First-principles data

- Ruddlesden-Popper Sr5Ti4O13 with 2 Ti replaced by Zr per 2 formula units, lowest arrangement found, stress-free, space group Cc, the ideal Ruddlesden-Popper cell's axes a ≤ b, single domain at 0 K and fixed strain: LDA (remark: the same calculation in r2SCAN+rVV10 missed its lab check; the cell is polar, so this may be a frozen ferroelectric's response) mean static permittivity 109, static permittivity along a 147, static permittivity along b 147, static permittivity along c 33.5
- clean Mo(110) surface, band of the antisymmetric Ru-C stretch of CH2 bonded to C and Ru (2 modes per cell) at the reacting site after the step Ru(dmbd)(CO)3 → Ru(dmbd)(CO)2* + CO* (dmbd = 2,3-dimethylbutadiene), cell area 1.1 nm²: r2SCAN+rVV10 (remark: such values missed their lab check in r2SCAN+rVV10; the product may have lower forms) harmonic wavenumber (intensity-weighted mean) 345 cm-1, harmonic wavenumber with D in place of H 331 cm-1